Calculated properties

* BaNi2SbSn (P4/nmm): r2SCAN+rVV10 (remark: doubtful) near-Fermi-level density of states (DOS, window half-width ≈ 0.2 eV) 0.572 states/eV per atom
* AsPdSr (P6_3/mmc), cobalt atom occupying a palladium lattice site (CoPd), 1 in 8: PBEsol+SOC (remark: doubtful) near-Fermi-level density of states (DOS, window half-width ≈ 0.4 eV) 0.570 states/eV per atom
* Ge2Ni3 (P2/c), arsenic atom occupying a germanium lattice site (AsGe) (6-fold site), 1 in 12: r2SCAN meta-GGA lattice parameter along the a axis 3.772 Å, b lattice parameter 6.711 Å, lattice constant c 4.958 Å, avg. dopant–NN distance (6 neighbors) 2.358 Å, relative change in mean atomic volume 0.295 %
* Cu2GaMg3Y3 (P31m), neutral copper vacancy defect (VCu), 27-atom cell: HSE06 hybrid DFT near-Fermi-level density of states (DOS, window half-width ≈ 0.4 eV) 0.568 states/eV per atom
* As3B2In2Sb (Cm), (010)-oriented surface, 7.4 Å film: HSE06 hybrid DFT E_vac − E_CBM 4.1 eV
* GaIn5P2Sb4 (Cm), neutral indium vacancy defect (VIn) (site 1 of 5), 24-atom cell: DFT (PBEsol) (remark: doubtful: it relaxed to a cell whose proportions differ from the given one's by over 8%) near-Fermi-level density of states (DOS, window half-width ≈ 0.4 eV) 0.240 states/eV per atom
* PtCu3 (Pm-3m), Ti substituting for Pt, 1 in 8: HSE06 hybrid DFT near-Fermi-level density of states (DOS, window half-width ≈ 0.4 eV) 0.275 states/eV per atom
* Sr2AuAl7 (P4mm), neutral Al vacancy (site 4 of 5), 40-atom cell, from the pure elements: DFT (PBEsol) formation energy E_f 1.7 eV
* Cu6In6La (C2/m), tin atom occupying an indium lattice site (SnIn) (site 2 of 3), 1 in 12: DFT (PBEsol) energy of substitution 0.1 eV
* Rh3Cu (C2/m), neutral Cu vacancy, 32-atom cell, Cu-rich: r2SCAN meta-GGA formation energy E_f 1.5 eV
* C4Si2TiW (P3m1), (11-20)-oriented surface, 6.3 Å film: HSE12s calculated direct band gap 0.519 eV
* C2GeSi4 (Cm), aluminum atom occupying a silicon lattice site (AlSi) (site 5 of 8), 1 in 24: BEEF-vdW energy of substitution 0.8 eV
* Mo5Ta3Ti (Cm): r2SCAN meta-GGA D_calc 12.03 g/cm3, mean nearest-neighbor separation 2.710 Å, lattice parameter along the a axis 9.609 Å, b lattice parameter 4.554 Å, lattice constant c 8.275 Å, β angle of the conventional unit cell 125.3 deg
* rhombohedral perovskite KNbO3, scandium atom occupying a niobium lattice site (ScNb), 1 in 7: AM05 (remark: doubtful) total magnetic moment per cell 1.958 μB
* NbRhCo2 (P4/mmm): r2SCAN meta-GGA lattice parameter along the a axis 3.716 Å, lattice constant c 3.669 Å
* AsSc5Se5 (C2/m), (100)-oriented surface, 11.4 Å film: HSE12s (remark: doubtful: it includes the strain energy of another functional's geometry) surface energy σ 1.3 J/m^2
* Cu2LaSi2Y (P-3m1): r2SCAN+D3(BJ)-ATM enthalpy of formation -0.7 eV/atom
* Ag2RaS4Sn (I222), (010)-oriented surface, 14.5 Å film: HSE06 hybrid DFT E_vac − E_CBM 3.9 eV
* Al2Fe3Si (P6_3/mmc), (10-10)-oriented surface, 8.3 Å film: HISS (remark: doubtful: it includes the strain energy of another functional's geometry) surface energy σ 1.6 J/m^2
* CdHg4SSe4 (F222), zinc atom occupying a mercury lattice site (ZnHg) (next to 4 Se), 1 in 12: r2SCAN meta-GGA lattice parameter along the a axis 6.091 Å, b lattice parameter 6.093 Å, lattice constant c 30.38 Å, avg. dopant–NN distance (4 neighbors) 2.469 Å, relative change in mean atomic volume -1.740 %
* Pt2SSe2Te (P21): HSE12+SOC calculated direct band gap 2.021 eV
* Cd2STe4Zn3 (R3m), (11-20)-oriented surface, 8.6 Å film: r2SCAN+rVV10 surface energy σ 0.3 J/m^2
* HfTi2Zn3 (P4/mmm), (110)-oriented surface, 8.9 Å film: PBEsol+DMFT largest long-lived d-shell local moment in the paramagnetic state 0.632 μB, largest equal-time local magnetic moment of any d shell 1.869 μB, QP mass enhancement 1.318
* AlAu8 (I4/mmm): PET-OMAD-S (machine-learned potential) enthalpy of formation -0.1 eV/atom